With r²SCAN, we obtain for an O atom (neighbours Ga at 1.79 Å (which has 3 O), Zn at 1.94 Å (4 O), Zn at 1.95 Å (4 O); 3.01 Å from the defect) at an O vacancy (charge +1; the missing O was bonded to 2 Ga and 1 Zn; nearest metals Ga at 1.7 Å, Zn at 1.9 Å, In at 2.8 Å, Ga at 2.8 Å and In at 3.4 Å) in InGaZnO4 with an amorphous structure (remark: a learned potential made the glass; this form is never the stable one in HSE06) a net s spin on the atom (in its PAW sphere) of 0.005 electrons and a net p spin on the atom (in its PAW sphere) of 0.065 electrons. Calculations on a Zn atom (neighbours O at 1.92, 2.00 and 2.07 Å; nearest metal Ga at 2.89 Å; 1.8 Å from the defect) with the most spin in its sphere at an O vacancy (charge +1; the missing O was bonded to 1 In, 1 Ga and 2 Zn; nearest metals Zn at 1.8 Å, Zn at 1.9 Å, Ga at 2.3 Å, In at 2.5 Å and Zn at 2.8 Å) in amorphous In-Ga-Zn-O (In:Ga:Zn = 1:3:6) with LAK on r2SCAN geometries (remark: a learned potential made the glass; this form is never the stable one in HSE06) yield a net s spin on the atom (in its PAW sphere) of 0.065 electrons, a net p spin on the atom (in its PAW sphere) of 0.053 electrons and a net d spin on the atom (in its PAW sphere) of -0.001 electrons. Calculations on an In atom (neighbours O at 2.09, 2.11, 2.16, 2.20 and 2.21 Å; nearest metal In at 3.03 Å; 6.34 Å from the defect) at an O vacancy holding one H (charge 0; as H on metal; the missing O was bonded to 2 Ga and 1 Zn; nearest metals In at 1.9 Å, Zn at 2.2 Å, Ga at 2.7 Å, In at 3.0 Å and Ga at 3.1 Å) in amorphous In-Ga-Zn oxide (In:Ga:Zn = 1:1:2) with HSE06 on r2SCAN geometries (remark: a learned potential made the glass; it may ionize in a larger cell; this form is never the stable one in HSE06) yield a net s spin on the atom (in its PAW sphere) of 0.001 electrons, a net p spin on the atom (in its PAW sphere) of 0.000 electrons and a net d spin on the atom (in its PAW sphere) of 0.000 electrons. With LAK on r2SCAN geometries, we obtain for an O atom (neighbours Ga at 1.84 Å (which has 3 O), Ga at 1.85 Å (4 O), Zn at 1.98 Å (4 O); 3.17 Å from the defect) at an O vacancy (charge +1; the missing O was bonded to 2 Ga and 1 Zn; nearest metals Zn at 1.8 Å, Ga at 1.8 Å, Ga at 2.3 Å, Zn at 3.5 Å and In at 3.6 Å) in amorphous In-Ga-Zn oxide (In:Ga:Zn = 1:4:1) (remark: a learned potential made the glass; this form is never the stable one in HSE06) a net s spin on the atom (in its PAW sphere) of 0.005 electrons and a net p spin on the atom (in its PAW sphere) of 0.079 electrons. With r²SCAN, we obtain for an O atom (neighbours Ga at 1.86 Å (which has 5 O), Zn at 1.90 Å (4 O), Zn at 1.92 Å (3 O); 5.41 Å from the defect) at an O vacancy holding one H (charge 0; as H on metal; the missing O was bonded to 2 Ga and 1 Zn; nearest metals Zn at 1.8 Å, Ga at 1.8 Å, Ga at 2.4 Å, Ga at 3.0 Å and Ga at 3.3 Å) in a-Ga-Zn-O (cation ratio Ga:Zn = 2:1) (remark: a learned potential made the glass; this form is never the stable one in HSE06) a net s spin on the atom (in its PAW sphere) of 0.007 electrons and a net p spin on the atom (in its PAW sphere) of 0.045 electrons. Calculations on an O atom (neighbours Ga at 1.82 Å (which has 4 O), Zn at 1.88 Å (4 O), Zn at 1.93 Å (4 O); 2.53 Å from the defect) at an O vacancy holding two H (charge +1; as two H on metals; the missing O was bonded to 2 Ga and 1 Zn; nearest metals Ga at 2.0 Å, Zn at 2.0 Å, Ga at 2.4 Å, Zn at 3.1 Å and Ga at 3.2 Å) in a-Ga-Zn-O (cation ratio Ga:Zn = 1:1) with LAK on r2SCAN geometries (remark: a learned potential made the glass; the structure isn't a minimum in HSE06; this form is never the stable one in HSE06) yield a net s spin on the atom (in its PAW sphere) of 0.003 electrons and a net p spin on the atom (in its PAW sphere) of 0.068 electrons. Calculations on a Zn atom (neighbours O at 1.93, 1.95, 1.96 and 2.00 Å; nearest metal Ga at 2.96 Å; 2.84 Å from the defect) at an O vacancy (charge +1; the missing O was bonded to 1 Ga and 2 Zn; nearest metals Ga at 1.8 Å, Zn at 1.9 Å, Zn at 2.6 Å, Zn at 2.8 Å and Zn at 2.9 Å) in a-Ga-Zn-O (cation ratio Ga:Zn = 1:5) with r²SCAN (remark: a learned potential made the glass; this form is never the stable one in HSE06) yield a net s spin on the atom (in its PAW sphere) of -0.002 electrons, a net p spin on the atom (in its PAW sphere) of -0.002 electrons and a net d spin on the atom (in its PAW sphere) of 0.002 electrons. With HSE06 on r2SCAN geometries, we obtain for an In atom (neighbours O at 2.12, 2.19, 2.26 and 2.39 Å; H at 2.16 Å; nearest metal Ga at 2.95 Å; 2.16 Å from the defect) with the most spin in its sphere at an O vacancy holding one H (charge 0; as H on metal; the missing O was bonded to 1 In, 1 Ga and 1 Zn; nearest metals Zn at 1.9 Å, In at 2.2 Å, Ga at 2.9 Å, Zn at 3.3 Å and Zn at 3.7 Å) in amorphous In-Ga-Zn-O (In:Ga:Zn = 1:3:2) (remark: a learned potential made the glass; this form is never the stable one in HSE06) a net s spin on the atom (in its PAW sphere) of 0.105 electrons, a net p spin on the atom (in its PAW sphere) of 0.068 electrons and a net d spin on the atom (in its PAW sphere) of 0.009 electrons.